Computed values

| Crystal | Symmetry | Case | Method | Remark | Result | expt. |
|---|---|---|---|---|---|---|
| cubic neodymium digermanate (Nd<sub>2</sub>Ge<sub>2</sub>O<sub>7</sub>) | #227 | - | r²SCAN | 4f moments left out | net moment 0.00 μB per atom | - |
| Na2Zn11S12 | P-4m2 | gap: HSE06, wavelength: 589, thickness: 500 | r2SCAN+rVV10 with independent particles and HSE06's gap, at 589 nm | - | refractive index at 589 nm, if that lies below the direct gap 2.35; birefringence at 589 nm, if that lies below the direct gap 0.001 | - |
| monoclinic Cs<sub>2</sub>Cd<sub>2</sub>O<sub>3</sub> | #12 | - | G0W0 with spin-orbit coupling | - | calculated band gap 2.55 eV | - |
| tetragonal YFe<sub>11</sub>B | #129 | - | r²SCAN | - | energy of formation -0.03 eV per atom | - |
| orthorhombic Ge<sub>9</sub>Sb<sub>2</sub>(001) | #51 | - | r²SCAN | - | surface energy 0.48 J/m² | - |
| Bi2MgTiO6 | R3 | - | r²SCAN | - | shear modulus 44 GPa; Young's modulus 115 GPa | - |
| rhombohedral Ti<sub>2</sub>TaB<sub>6</sub>(10-12) | #166 | - | r²SCAN | - | surface energy 2.87 J/m² | - |
| monoclinic AgCdZnTe<sub>3</sub> | #12 | - | r2SCAN+rVV10 | - | calculated band gap 0.00 eV | - |
| triclinic Cs<sub>6</sub>NaPb<sub>5</sub>Br<sub>18</sub>(110) | #2 | - | r2SCAN+rVV10 | - | surface energy 0.27 J/m² | - |
| tetragonal SnGe<sub>2</sub>Se<sub>6</sub> | #122 | - | HSE06 | - | calculated least direct gap 2.53 eV; calculated band gap with spin-orbit coupling 2.45 eV | - |
| monoclinic Ca<sub>7</sub>SnNb<sub>8</sub>F<sub>48</sub> | #8 | - | HSE06 | - | calculated band gap 1.08 eV | - |
| trigonal Ba<sub>6</sub>ZnAl<sub>9</sub> | #156 | - | r²SCAN | - | bulk modulus 35 GPa | - |
| tetragonal YCuO<sub>2</sub> | #141 | - | r2SCAN+U | - | density 5.23 g/cm³ | - |
| hexagonal Zr<sub>2</sub>Cu<sub>2</sub>As<sub>3</sub> | #194 | - | r²SCAN | - | volume 18.2 Å³ per atom | - |
| MnV2S3 | Immm | - | r²SCAN | - | largest atomic moment 4.26 μB; magnetisation 0.00 T; lead of parallel spins over the best other order -146 meV per magnetic atom | - |
| monoclinic Ga<sub>2</sub>B<sub>2</sub>O<sub>5</sub> | #15 | - | HSE06 | - | calculated band gap 5.21 eV | - |
| rhombohedral NbNi | #166 | - | r²SCAN | - | shear modulus 96 GPa; Young's modulus 249 GPa | NbNi (amorphous): Young's modulus 129 GPa |
| tetragonal Zn<sub>2</sub>Sn<sub>5</sub>P<sub>8</sub> | #111 | neutral Zn-site vacancy | r²SCAN | - | change of the net moment by a vacancy 0.00 μB | - |
| rubidium potassium vanadium oxide (RbK2VO4) | Pnma, no. 62 | (011) surface plane | r²SCAN | - | surface energy 0.38 J/m² | - |
| tetragonal NaHf<sub>2</sub>Al<sub>7</sub>Si | #129 | - | r2SCAN, for its lowest face | - | surface energy 0.27 J/m²; work function 2.16 eV | - |
| Ba2CaPd3O6 | Fmmm | - | HSE06 | - | calculated least direct gap 3.11 eV | - |
| Cu2In2Sn | I4/mmm | - | r²SCAN | - | energy of formation 0.17 eV per atom | - |
| rhombohedral Y<sub>2</sub>RuIr<sub>3</sub>(10-17) | #166 | - | r²SCAN | - | work function 3.52 eV | - |
| tetragonal PtCuAl<sub>4</sub> | #123 | - | r²SCAN | - | calculated band gap 0.00 eV | - |